Calculated properties

α-Al2O3 in R-3c, Si on Al's site next to interstitial H, net spin 0 μB at charge +2 and 1 μB at charge +1 | HISS (remark: it has rearranged away from the named sites; one charge is never the lowest (negative U); the pair isn't bound at some charges; one vibration describes it poorly; from an extrapolated curve; such values missed their lab check) | Huang–Rhys factor on the q = +1 potential energy surface, starting from the q = +2 structure 59
elemental silicon-I, N at an interstitial site adjacent to O at an interstitial site, net spin 0 μB at charge +1 and 1 μB at charge 0 | hybrid DFT (HSE06) (remark: one charge is never the lowest (negative U); one vibration describes it poorly; such values missed their lab check) | Huang–Rhys factor on the q = +1 potential energy surface, starting from the q = 0 structure 16 | energy of the effective phonon mode at charge +1, 1D configuration coordinate for the +1/0 transition 49 meV | energy of the effective phonon mode at charge 0, 1D configuration coordinate for the +1/0 transition 23 meV | emission linewidth at 0 K for hole capture by the 0 charge state 0.13 eV
monoclinic gallia, substitutional C impurity at the O site adjacent to an O vacancy, on the O site with 3 Ga neighbours at a mean 1.91 Å and the O site with 4 Ga neighbours at a mean 2.01 Å, net spin 0 μB at charge 0 and 1 μB at charge -1 | hybrid DFT (HSE06) (remark: one charge is never the lowest (negative U); one vibration describes it poorly; from an extrapolated curve; such values missed their lab check) | Huang–Rhys factor on the q = -1 potential energy surface, starting from the q = 0 structure 120
sphalerite (zinc(II) sulfide), substitutional P impurity at the S site, net spin 0 μB at charge +3 and 1 μB at charge +2 | DFT (r2SCAN) (remark: it has rearranged away from the named sites; one charge is never the lowest (negative U); one vibration describes it poorly; one charge would lose its carrier to a band; from an extrapolated curve; such values missed their lab check) | Huang–Rhys factor on the q = +3 potential energy surface, starting from the q = +2 structure 42